Na3TlIn2Br6 (space group C2/m, #12); HSE06 hybrid DFT; theoretical bandgap energy: 2.98 eV
CuCo2F6 (space group P4_2/mnm, #136); HSE06 hybrid DFT; theoretical bandgap energy: 3.11 eV
C14H13AgF6N5P (space group P-1); r2SCAN+rVV10; theoretical bandgap energy: 2.08 eV
SrLaCuSbO6 (space group Pc, #7); r2SCAN meta-GGA; theoretical bandgap energy: 1.28 eV